Calculated properties

[DFT-HSE06] Ni10SnGe (C2/m) (remark: doubtful: it relaxed to a cell whose proportions differ from the given one's by over 8%): volume = 12 Å³/atom
[RPA@r2SCAN] GaMg2 (No. 194): formation energy = 0.0 eV/atom [expt.: GaMg2 (P-62c): formation enthalpy = -35.1 kJ/mol (referred to solid Mg and solid Ga)]
[DFT-HSE06] FeGeHfRu (No. 216): volume = 14 Å³/atom
[DFT-r2SCAN] Au3Si (No. 47): volume = 17 Å³/atom
[DFT-r2SCAN] ordered CuGe0.5Si0.5As2 (No. 121): lowest optical phonon at the zone centre (negative if imaginary) = 88.08 cm⁻¹
[DFT-HSE06] δ′-NbN (P63/mmc), +0.5% biaxial strain in the (11-20) plane: density of states within about 0.2 eV of the Fermi level = 0.128 states/eV per atom, energy relative to the unstrained cell = 1.168 meV/atom, mean in-plane stress, positive in tension = 3.643 GPa
[PET-MAD-S 1.6 (machine-learned potential)] Al3Ru2 (No. 139), (110) plane strained biaxially by -4.5%, remaining dimensions unchanged (remark: without LO-TO splitting): highest zone-center phonon = 476 cm-1
[HISS] Sb2V (No. 140), biaxial ε_∥ = -2%, (110) plane (remark: without LO-TO splitting): highest zone-center phonon = 293 cm-1
[DFT-r2SCAN] zinc-blende GaN (F-43m), +1.5% uniaxial strain along [111]: energy relative to the unstrained cell = 2.938 meV/atom, uniaxial stress, positive in tension = 5.613 GPa
[DFT (LDA)] ordered Co2Ge0.5Si0.5 (No. 123): magnetic moment = 0.1 μB/atom
[DFT-PBEsol] N2Ru2TiV (No. 44): formation energy = -0.6 eV/atom
[DFT (LDA)] AsCaGeRu2 (No. 107), biaxial ε_∥ = -0.5%, (100) plane: density of states within about 0.2 eV of the Fermi level = 0.537 states/eV per atom
[DFT-r2SCAN] ordered In0.25Al0.75P0.75Sb0.25 (No. 156), at the lattice parameters of GaAl3P3Sb: lowest optical phonon at the zone centre (negative if imaginary) = 46.22 cm⁻¹
[r2SCAN50] BiIn2O6Sb (No. 146): volume = 15 Å³/atom
[PET-OMat-S (machine-learned potential)] Ga2Al4AsSb5 (P3m1): formation energy = -0.2 eV/atom
[TASK] Al3As2Sb (No. 119), (001) plane strained biaxially by -4.5%, remaining dimensions unchanged: calculated band gap = 1.7 eV